Calculations on the (B(Ga) + N(i)) complex in wurtzite gallium(III) nitride (charge +2, spin 1/2, about Cs symmetry, nucleus: N with 1 N at 1.39 Å and 2 Ga at 2.00 to 2.01 Å, 1.39 Å from the atom with the most spin, mean of 2 alike) with DFT-HSE06 yield a principal ¹⁴N hyperfine value (smallest in size) of -4.39 MHz, a principal ¹⁴N hyperfine value (middle in size) of -4.99 MHz, a principal ¹⁴N hyperfine value (largest in size) of 16.4 MHz and a core-polarization part of the isotropic ¹⁴N hyperfine coupling of -5.86 MHz.

Calculations on the (B(Si) + C(Si)) complex in beta-trisilicon tetranitride (charge +1, spin 1, about Cs symmetry, nucleus: N with 3 Si at 1.73 to 1.75 Å, 2.79 Å from the atom with the most spin, mean of 2 alike) with DFT-HSE06 yield a principal ¹⁴N hyperfine value (smallest in size) of 0.70 MHz, a principal ¹⁴N hyperfine value (middle in size) of 0.73 MHz, a principal ¹⁴N hyperfine value (largest in size) of 5.76 MHz and a core-polarization part of the isotropic ¹⁴N hyperfine coupling of -1.50 MHz.

Calculations on the point defect V(Al) in 2H-aluminium nitride (charge -2, spin 1/2, about Cs symmetry, nucleus: N with 4 Al at 1.89 to 1.90 Å, 2.89 Å from the atom with the most spin, mean of 2 alike) with DFT-HSE06 yield a principal ¹⁴N hyperfine value (smallest in size) of 1.72 MHz, a principal ¹⁴N hyperfine value (middle in size) of 1.73 MHz, a principal ¹⁴N hyperfine value (largest in size) of 7.86 MHz and a core-polarization part of the isotropic ¹⁴N hyperfine coupling of -1.86 MHz.